Simulation summary

HSE06 hybrid DFT run on TiRhPtAu in I-4m2, (100) surface, 11.9 Å film finished: computed band gap = 0.00 eV